Computed values

Compound; Symmetry; System; Functional; Result
monoclinic Rb₄Pd₂Se₃S; Cm, #8; -; DFT (PBEsol); formation energy -0.90 eV per atom
orthorhombic NbMoSiGe; Pmm2, #25; -; r2SCAN meta-GGA; computed band gap 0.00 eV
tetragonal YRu₂GeSi; I4mm, #107; -; MS2; volume 16.9 Å³ per atom
RuNiP; P-62m; -; r2SCAN meta-GGA; volume 11.6 Å³ per atom
trigonal Al₃As₂Sb; P3m1, #156; (0001) biaxial strain, ε = -1%; r2SCAN meta-GGA; "lattice constant a 4.090 Å; lattice constant c 10.20 Å; density 3.962 g/cm³; mean distance to the nearest neighbour 2.486 Å; shortest distance from Sb to its first shell of neighbours 2.584 Å; longest distance from Sb to its first shell of neighbours 2.660 Å"
monoclinic Na₂AcYS₄; P2/m, #10; pressure: 3 GPa; MS-PBEl; volume 23.9 Å³ per atom
hexagonal ZrPdGe; P-6m2, #187; -; SCAN; "density of states within about 0.2 eV of the Fermi level 0.381 states/eV per atom; mean Fermi velocity 5.260 10⁵ m/s"
orthorhombic TiSi₃C₄; Amm2, #38; (001) biaxial strain, ε = -1%; GFN1-xTB (tight binding); "energy relative to the unstrained cell 2.055 meV/atom; mean in-plane stress, positive in tension -2.924 GPa"